DFT results

K2PdCl4 (potassium palladium chloride) (space group P4/mmm), neutral point defect V_Cl, 28 atoms/cell
functional: GGA-PBEsol
net spin magnetisation per cell: 1 Bohr magnetons
largest atomic spin magnetic moment: 0.506 Bohr magnetons

TiNbCo4 (space group F-43m)
functional: r2SCAN+rVV10
density of states within about 0.4 eV of the Fermi energy: 1.186 states/eV per atom
spin polarisation in the vicinity of the Fermi level: 4.64 %
largest atomic spin magnetic moment: 1.488 Bohr magnetons

Ag2CeYSe4 (silver cerium yttrium selenide) (space group C2/m), (100) facet, 12.3 Å thick layer
functional: PBE0
theoretical bandgap: 3.06 eV

rutile GeO2, (100) facet, 6.7 Å thick layer
functional: HSE06
theoretical bandgap: 3.73 eV
experiment: bulk GeO2 (rutile, P42/mnm): band gap 4.68 eV